monoclinic Ru4As6BiP (#8) | HSE06 hybrid DFT | enthalpy of mixing ΔH_mix from the Pm end members Ru2As3P and Ru2As3Bi 14.42 meV atom⁻¹